Q: What does PBEsol (partly with r²SCAN force constants) + T-matrix and Boltzmann transport give for Ta_{Ga} in GaAs (neutral defect with 2 unpaired electrons, concentration 1 × 10²⁰ cm⁻³) (remark: the same calculation in r2SCAN missed its lab check; leaves out scattering by the defect's spin or reorientation; from a small supercell, whose images affect the defect strongly)?
A: The reduction of the lattice thermal conductivity at 300 K is 41 % and the added thermal resistivity at 300 K is 19 m K/kW.

Q: What does r²SCAN + T-matrix and Boltzmann transport give for C_{N} in AlN (charge state 0, 1 unpaired electron, defect density 1e20 cm⁻³, isotropic average) (remark: this method missed its lab check; leaves out scattering by the defect's spin or reorientation)?
A: The reduction of the lattice thermal conductivity at 300 K is 63 % and the added thermal resistivity at 300 K is 5.0 m K/kW.

Task: estimate the PBEsol (partly with r²SCAN force constants) + T-matrix and Boltzmann transport result for H_{P} in InP (charge state 0, off-center H resembling a vacancy-interstitial pair, defect density 1e20 cm⁻³) (remark: the same calculation in r2SCAN missed its lab check).
Answer: reduction of the lattice thermal conductivity at 300 K 70 % and added thermal resistivity at 300 K 46 m K/kW

Q: What does HSE06 (partly with r²SCAN force constants) + T-matrix and Boltzmann transport give for S on N's site in BN in F-43m (charge +1, no free-carrier scattering, 1e20 defects/cm³) (remark: the same calculation in r2SCAN missed its lab check on dopants that give free carriers; the defect's scattering is probably a little low)?
A: The reduction of the lattice thermal conductivity at 300 K is 38 % and the added thermal resistivity at 300 K is 0.67 m K/kW.

Task: estimate the PBEsol (partly with r²SCAN force constants) + T-matrix and Boltzmann transport result for interstitial H in zinc-blende InAs in F-43m (charge +1, no free-carrier scattering, 1e20 defects/cm³) (remark: the same calculation in r2SCAN missed its lab check on dopants that give free carriers; the defect's scattering is probably a little low; the host's gap nearly or wholly closes in this functional; rough, as an atom is too loosely held to be harmonic).
Answer: reduction of the lattice thermal conductivity at 300 K 51 % and added thermal resistivity at 300 K 49 m K/kW

Q: What does r²SCAN + T-matrix and Boltzmann transport give for Co_{Mg} in MgO (q = +1, defect density 1×10²⁰ cm⁻³, without phonon-carrier scattering) (remark: this method missed its lab check on dopants that give free carriers; the defect's scattering is probably a little low)?
A: The reduction of the lattice thermal conductivity at 300 K is 12 % and the added thermal resistivity at 300 K is 2.6 m K/kW.

Task: estimate the PBEsol (partly with r²SCAN force constants) + T-matrix and Boltzmann transport result for As on O's site in wurtzite ZnO in P63mc (neutral, 1 unpaired electron, 1e20 defects/cm³, averaged over directions) (remark: the same calculation in r2SCAN missed its lab check; leaves out scattering by the defect's spin or reorientation; sensitive to a small gap between the defect's levels).
Answer: reduction of the lattice thermal conductivity at 300 K 50 % and added thermal resistivity at 300 K 21 m K/kW

Q: What does HSE06 (partly with r²SCAN force constants) + T-matrix and Boltzmann transport give for Be on Al's site in alpha-Al2O3 in R-3c (charge -1, Be relaxed off the site, no free-carrier scattering, 1e20 defects/cm³, averaged over directions) (remark: the same calculation in r2SCAN missed its lab check on dopants that give free carriers; the defect's scattering is probably a little low)?
A: The reduction of the lattice thermal conductivity at 300 K is 12 % and the added thermal resistivity at 300 K is 3.8 m K/kW.

Task: estimate the PBEsol (partly with r²SCAN force constants) + T-matrix and Boltzmann transport result for Bi on C's site in 3C-SiC in F-43m (charge +1, no free-carrier scattering, 1e20 defects/cm³) (remark: the same calculation in r2SCAN missed its lab check on dopants that give free carriers; the defect's scattering is probably a little low).
Answer: reduction of the lattice thermal conductivity at 300 K 71 % and added thermal resistivity at 300 K 5.0 m K/kW

Q: What does PBEsol (partly with r²SCAN force constants) + T-matrix and Boltzmann transport give for Sn on Sb's site in AlSb in F-43m (charge -1, no free-carrier scattering, 1e20 defects/cm³) (remark: the same calculation in r2SCAN missed its lab check on dopants that give free carriers; the defect's scattering is probably a little low; the change in the bonds probably reaches beyond the atoms calculated)?
A: The reduction of the lattice thermal conductivity at 300 K is 11 % and the added thermal resistivity at 300 K is 3.1 m K/kW.

Task: estimate the r²SCAN + T-matrix and Boltzmann transport result for Nb_{Ge} in zinc-blende Ge0.5Si0.5 in #216 (ordered structure, charge state -1, 2 unpaired electrons, free-carrier scattering neglected, defect concentration 1 × 10²⁰ cm⁻³) (remark: this method missed its lab check on dopants that give free carriers; leaves out scattering by the defect's spin or reorientation; the real, disordered material conducts heat much less well).
Answer: reduction of the lattice thermal conductivity at 300 K 61 % and added thermal resistivity at 300 K 12 m K/kW

Task: estimate the PBEsol (partly with r²SCAN force constants) + T-matrix and Boltzmann transport result for H_{P} in GaP (off-centre H configuration, q = +2, n_def = 1 × 10^20 cm^-3, phonon–electron scattering omitted) (remark: the same calculation in r2SCAN missed its lab check on dopants that give free carriers; the defect's scattering is probably a little low; rough, as an atom is too loosely held to be harmonic).
Answer: reduction of the lattice thermal conductivity at 300 K 79 % and added thermal resistivity at 300 K 39 m K/kW

Q: What does r²SCAN + T-matrix and Boltzmann transport give for Sr_{Ga} in GaN (q = -1, defect density 1×10²⁰ cm⁻³, without phonon-carrier scattering, orientational average) (remark: this method missed its lab check on dopants that give free carriers; the defect's scattering is probably a little low)?
A: The reduction of the lattice thermal conductivity at 300 K is 59 % and the added thermal resistivity at 300 K is 5.9 m K/kW.

Q: What does PBEsol (partly with r²SCAN force constants) + T-matrix and Boltzmann transport give for Nb_{C} in cubic C in #227 (charge state -1, 2 unpaired electrons, free-carrier scattering neglected, defect concentration 1 × 10²⁰ cm⁻³) (remark: the same calculation in r2SCAN missed its lab check on dopants that give free carriers; leaves out scattering by the defect's spin or reorientation; from a small supercell, whose images affect the defect strongly)?
A: The reduction of the lattice thermal conductivity at 300 K is 80 % and the added thermal resistivity at 300 K is 1.7 m K/kW.

Task: estimate the r²SCAN + T-matrix and Boltzmann transport result for Mg_{In} in rhombohedral ZnInGaO4 in #160 (ordered host, defect charge -1, defect density 1E20/cm³, carrier scattering of phonons omitted, direction-averaged) (remark: this method missed its lab check on dopants that give free carriers; the defect's scattering is probably a little low; the real, disordered material conducts heat much less well; probably a little high, from the phonon mesh).
Answer: reduction of the lattice thermal conductivity at 300 K 8.0 % and added thermal resistivity at 300 K 3.5 m K/kW

Q: What does r²SCAN + T-matrix and Boltzmann transport give for the arsenic monovacancy (V_As) in AlAs (q = +3, defect density 1×10²⁰ cm⁻³, without phonon-carrier scattering) (remark: this method missed its lab check on dopants that give free carriers; the defect's scattering is probably a little low; a lower structure may have been missed; this charge state may not be the stable one)?
A: The reduction of the lattice thermal conductivity at 300 K is 78 % and the added thermal resistivity at 300 K is 35 m K/kW.

Task: estimate the HSE06 (partly with r²SCAN force constants) + T-matrix and Boltzmann transport result for Be_{Al} in zinc-blende AlP in #216 (q = -1, defect density 1×10²⁰ cm⁻³, without phonon-carrier scattering) (remark: the same calculation in r2SCAN missed its lab check on dopants that give free carriers; the defect's scattering is probably a little low).
Answer: reduction of the lattice thermal conductivity at 300 K 22 % and added thermal resistivity at 300 K 2.7 m K/kW

Task: estimate the r²SCAN + T-matrix and Boltzmann transport result for Si_{i} in zinc-blende BP (neutral defects at 1e20 cm⁻³) (remark: this method missed its lab check).
Answer: reduction of the lattice thermal conductivity at 300 K 66 % and added thermal resistivity at 300 K 4.0 m K/kW

Q: What does r²SCAN + T-matrix and Boltzmann transport give for Ru on Ge's site in diamond-cubic Ge in Fd-3m (neutral, 1e20 defects/cm³) (remark: this method missed its lab check)?
A: The reduction of the lattice thermal conductivity at 300 K is 19 % and the added thermal resistivity at 300 K is 3.9 m K/kW.

Task: estimate the r²SCAN + T-matrix and Boltzmann transport result for Na_{i} in c-BAs (q = +1, defect density 1×10²⁰ cm⁻³, without phonon-carrier scattering) (remark: this method missed its lab check on dopants that give free carriers).
Answer: reduction of the lattice thermal conductivity at 300 K 88 % and added thermal resistivity at 300 K 5.0 m K/kW

Task: estimate the r²SCAN + T-matrix and Boltzmann transport result for Cl_{i} in Si (q = +1, defect density 1×10²⁰ cm⁻³, without phonon-carrier scattering) (remark: this method missed its lab check on dopants that give free carriers; rough, as an atom is too loosely held to be harmonic).
Answer: reduction of the lattice thermal conductivity at 300 K 41 % and added thermal resistivity at 300 K 4.3 m K/kW

Task: estimate the HSE06 (partly with r²SCAN force constants) + T-matrix and Boltzmann transport result for Ni_{i} in m-HfO2 (q = +2, defect density 1×10²⁰ cm⁻³, without phonon-carrier scattering, orientational average) (remark: the same calculation in r2SCAN missed its lab check on dopants that give free carriers; the defect's scattering is probably a little low; the host's anharmonic force constants fit less well than usual).
Answer: reduction of the lattice thermal conductivity at 300 K 13 % and added thermal resistivity at 300 K 12 m K/kW

Task: estimate the HSE06 (partly with r²SCAN force constants) + T-matrix and Boltzmann transport result for C_{Si} in β-Si3N4 (defect charge q = 0, n_def = 1 × 10^20 cm^-3, orientation-averaged) (remark: the same calculation in r2SCAN missed its lab check; this method makes the pure crystal's conductivity far too high; a defect's relative effect may be much too large).
Answer: reduction of the lattice thermal conductivity at 300 K 23 %

Task: estimate the PBEsol (partly with r²SCAN force constants) + T-matrix and Boltzmann transport result for Cl_{O} in alpha-BeO (q = +1, defect density 1×10²⁰ cm⁻³, without phonon-carrier scattering, orientational average) (remark: the same calculation in r2SCAN missed its lab check on dopants that give free carriers; the defect's scattering is probably a little low).
Answer: reduction of the lattice thermal conductivity at 300 K 45 % and added thermal resistivity at 300 K 2.2 m K/kW